Simulation summary

InAlS2 in R-3m by SevenNet-0 (machine-learned potential) → lowest q = 0 optical phonon frequency ν_opt (minus sign if imaginary) -67.94 1/cm